Crystal	Space group	Case	Functional	Remark	Result	expt.
O5RuSr3	P4/mbm	-	HSE06	-	calculated band gap 1.37 eV	-
O3RhTl	Cmcm	-	r2SCAN	-	formation energy -0.84 eV per atom	-
AuIn2GaO5	P-6m2	-	r2SCAN	-	magnetic moment 0.00 μB per atom	-
SnV6Zn	I4_1/amd	-	r2SCAN	-	density 6.88 g/cm³; energy above competing phases 1 meV/atom; cohesive energy 4.19 eV/atom	-
Co2InTi	Pmma	-	r2SCAN	-	formation energy -0.10 eV per atom	-
Mg3O5Ta	Cm	-	r2SCAN	-	formation energy -2.90 eV per atom	-
Bi3Sc3Si4	P2/m	-	r2SCAN+rVV10	-	density 6.32 g/cm³; energy above competing phases 62 meV/atom; states at Fermi level 0.32 per eV per atom	-
BaMn2P2(001)	I4/mmm	another cut	r2SCAN	may be polar	surface energy 1.32 J/m²	-
La2MgPtSe5	P2_1/c	-	r2SCAN+rVV10	-	formation energy -1.66 eV per atom	-
wurtzite InN	P63mc	-	r2SCAN	-	density 6.86 g/cm³; cohesive energy 3.69 eV/atom	density 6.88 g/cm³, cohesive energy 3.86 eV per atom (heats of formation)
Ge3Te6Tm2	C2	-	r2SCAN+rVV10	-	formation energy -0.73 eV per atom	-
Ir3NaNd2O11	Pn-3	along: 1 0 0	r2SCAN	-	ideal tensile strength along a cube axis 20.9 GPa; tensile strain at the peak stress 18 %	-
Mn2Na3P3	Cmcm	-	r2SCAN	-	formation energy -0.55 eV per atom	-
CoGe2Ni2	Pmma	-	r2SCAN	-	calculated band gap 0.00 eV	-
Ti6IrCu	P4/mmm	-	r2SCAN	the magnetic order is undecided	largest atomic moment 1.10 μB; magnetisation 0.58 T; size of the spin polarisation at Fermi level 6 %; lead of parallel spins over the best other order 0.0 meV per magnetic atom	-
CaCuMgVSe4	Pnma	-	r2SCAN	-	calculated band gap 0.00 eV	-
AlMn3Ta2(0001)	R-3m	-	r2SCAN	-	surface energy 2.46 J/m²	-
K4ScTe8Ti3	R-3m	-	r2SCAN	-	volume 31.2 Å³ per atom	-
Ba5O11Ru2	C2/c	-	r2SCAN	-	shear modulus 42 GPa; Young's modulus 110 GPa	-
MnScF6	C2/c	-	r2SCAN+U	-	magnetic moment 0.50 μB per atom	-
CuPd5Te	P4/mmm	-	r2SCAN	-	magnetic moment 0.00 μB per atom	-
Ba3P4Sb2	P2_1/m	-	r2SCAN	-	formation energy -0.86 eV per atom	-
Co5ScSi2	P4/mmm	double counting: fixed, bands: pbesol, kelvin: 600	PBEsol+DMFT at 600 K with a fixed double counting, paramagnetic	-	paramagnet's gap by DMFT 0.0 eV; mass enhancement by DMFT 2.58; electronic heat capacity coefficient γ by DMFT, per formula unit 96.9 mJ/(mol K²); paramagnet's largest lasting local moment along one axis by DMFT 1.19 μB; largest instantaneous local moment along one axis by DMFT 1.69 μB	-
CrMoN4Y	P-1	-	r2SCAN	-	magnetic moment 0.00 μB per atom	-
O4ReTi	C2/m	-	r2SCAN	-	shear modulus 112 GPa; Young's modulus 291 GPa	-
GdAlO2	P-3	-	r2SCAN	-	formation energy -3.00 eV per atom	-
F2K2O5SrTc2	I4/mmm	-	HSE06	-	calculated least direct gap 2.88 eV	-
AlHMn4Ti3	I-4m2	-	r2SCAN	-	largest atomic moment 3.36 μB; magnetisation 0.00 T; size of the spin polarisation at Fermi level 0.00 %	-
Au2CoMo2Te5	P2_1/m	-	r2SCAN+rVV10	-	volume 23.1 Å³ per atom	-
FeLa2Te4	I-4m2	-	r2SCAN+rVV10	-	volume 33.4 Å³ per atom	-
MoSe4Tl2	I-42m	-	r2SCAN	-	magnetic moment 0.00 μB per atom	-
BFe	Cmcm	-	PBEsol	-	shear modulus 152 GPa; Young's modulus 392 GPa	BFe (Pnma): Young's modulus 343 GPa (298 K)